Simulation summary

Crystal  Symmetry  Case  Functional  Remark  Defect formation energy [eV]
Ca2Au3Zn4Sn  P-4m2, No. 115  neutral vacancy on the Ca sublattice (V(Ca)), 30-atom cell, from the pure elements  PET-OMAD-S (machine-learned potential)  -  2.99
Fe3PtPd2  Pmmm, No. 47  neutral Pt-on-Fe antisite (Pt(Fe)) (next to 4 Fe and 8 Pd), 36-atom cell, from the pure elements  SevenNet-l3i5 (machine-learned potential)  -  -0.34
SrMgS2O8  R-3, No. 148  neutral vacancy on the O sublattice (V(O)) (4-fold site), 48-atom cell, from the pure elements  r2SCAN+D4  -  3.21
Ga2Al3As4Sb  Imm2  neutral As-on-Al antisite (site 1 of 3), 30-atom cell, from the pure elements  r2SCAN+SOC  doubtful: it includes the strain energy of another functional's geometry  2.65